Simulation summary

* Cu$_{2}$Sc in I4/mmm, tetragonal, (101) slab, half a layer of Cu termination above Sc: r2SCAN meta-GGA E$_{vac}$ − E$_{F}$ 3.77 eV
* D022 Pd$_{3}$Ta, (001) slab, half a layer of Pd termination above TaPd: r2SCAN meta-GGA E$_{vac}$ − E$_{F}$ 4.26 eV
* AgMo$_{6}$S$_{8}$ in R$\bar{3}$, rhombohedral, (10$\bar{1}$1) slab, Ag termination above S: r2SCAN meta-GGA E$_{vac}$ − E$_{F}$ 4.90 eV
* Ga$_{4}$Mn in Im$\bar{3}$m, cubic, (110) slab, 2 Ga termination above MnGa$_{2}$: r2SCAN meta-GGA E$_{vac}$ − E$_{F}$ 4.18 eV